Computed values

Na2MnO2 (C2/c), (100) surface by the study of adsorption in HSE06+D4 (starting from r²SCAN's structures) → E_ads of CH₃ (HSE06+D4) 0.83 eV